First-principles data

Q: What does DFT (PBEsol) give for Ca2MgAl3 (R-3m, #166)?
A: The incompressibility is 50 GPa.